| compound | symmetry | system | theory | remark | result |
|---|---|---|---|---|---|
| HfTi$_{2}$SiO$_{8}$ | P2 | neutral O vacancy (VO) (next to 1 Si and 2 Ti), 24-atom cell | GGA-PBEsol | - | net spin magnetization integrated over the cell 2 Bohr magnetons; maximum spin magnetic moment on a single atom 0.561 Bohr magnetons |
| ScZr$_{9}$In$_{2}$ | P4/mmm | Mg dopant on an In site (MgIn), 1 in 8 | HSEsol | - | density of states within about 0.4 eV of the Fermi energy 0.838 states/eV per atom |
| Mg4CuIn | C2/c | - | r²SCAN | - | E$_{f}$ -0.1 eV per atom |
| WPd$_{5}$Cu$_{4}$ | P4/mmm | - | EAM (force field) | doubtful: it relaxed to a cell whose proportions differ from the given one's by over 8% | cell volume per atom 14 Å³/atom |
| TlCuMnSe$_{2}$ | I-4m2 | In dopant on a Mn site (InMn), 1 in 5 | r²SCAN+rVV10 | not the ground state | ΔE$_{sub}$ 1.7 eV |
| YScSe$_{2}$ | R3m | (11-20) surface plane, 5.7 Å film | LDA | - | density of states within about 0.2 eV of the Fermi energy 0.691 states/eV per atom |
| SrAuP | I-4m2 | neutral P on the Au site (PAu), 30-atom cell, from the pure elements | MACE-MPA-0 (machine-learned potential) | - | formation energy E$_{f}$ 0.2 eV |
| In5Sn | R32 | neutral In vacancy (next to 10 In and 2 Sn), 24-atom cell, Sn-rich | GGA-PBEsol | - | formation energy E$_{f}$ 0.4 eV |